amorphous Ga2O3, Ga atom (bonded to 6 O; to 5 O without the defect; 3.90 Å from the defect) at interstitial H (charge -1; as H on metal; nearest metals Ga at 1.5 Å, Ga at 2.2 Å, Ga at 2.7 Å, Ga at 2.8 Å and Ga at 2.9 Å) by r2SCAN (remark: such values missed their lab check; a learned potential made the glass; usually not the lowest form at this charge) -> C_Q (e²qQ/h) of ⁷¹Ga -10.5 MHz, electric-field-gradient (EFG) asymmetry η 0.63
gallium zinc oxide (amorphous, 5 Ga per 1 Zn), Ga atom (bonded to 5 O; to 4 O without the defect; 1.77 Å from the defect) at an O vacancy (charge +2; the missing O was bonded to 3 Ga; nearest metals Ga at 1.8 Å, Ga at 2.0 Å, Ga at 2.4 Å, Ga at 3.2 Å and Ga at 3.2 Å) by LAK on r2SCAN geometries (remark: such values missed their lab check; a learned potential made the glass) -> C_Q (e²qQ/h) of ⁷¹Ga -6.3 MHz
indium gallium oxide (amorphous, 1 In per 2 Ga), Ga atom (bonded to 4 O; 3.18 Å from the defect) at an O vacancy (charge +2; the missing O was bonded to 1 In and 2 Ga; nearest metals Ga at 1.8 Å, In at 2.1 Å, Ga at 2.6 Å, Ga at 3.2 Å and In at 3.3 Å) by LAK on r2SCAN geometries (remark: such values missed their lab check; a learned potential made the glass; includes a lasting rearrangement of the glass) -> C_Q (e²qQ/h) of ⁷¹Ga -7.5 MHz
amorphous In-Ga-Zn-O (In:Ga:Zn = 1:4:1), Ga atom (bonded to 4 O; 3.46 Å from the defect) at interstitial H (charge +1; as a hydroxyl; nearest metals Ga at 2.5 Å, Ga at 2.5 Å, Ga at 2.8 Å, Ga at 2.8 Å and In at 3.0 Å) by r2SCAN (remark: such values missed their lab check; a learned potential made the glass; the sign means little, as η is near 1) -> C_Q (e²qQ/h) of ⁷¹Ga 14.4 MHz, electric-field-gradient (EFG) asymmetry η 0.98
indium gallium oxide (amorphous, 1 In per 1 Ga), Ga atom (bonded to 6 O; to 5 O without the defect; 3.49 Å from the defect) at interstitial H (charge -1; as a hydroxyl; nearest metals Ga at 2.4 Å, In at 2.7 Å, In at 2.8 Å, Ga at 3.0 Å and Ga at 3.1 Å) by r2SCAN (remark: such values missed their lab check; a learned potential made the glass; it may ionize in a larger cell; metals trap two of the electrons, and in HSE06 such forms are almost never as stable as charge +1) -> C_Q (e²qQ/h) of ⁷¹Ga -23.4 MHz, electric-field-gradient (EFG) asymmetry η 0.34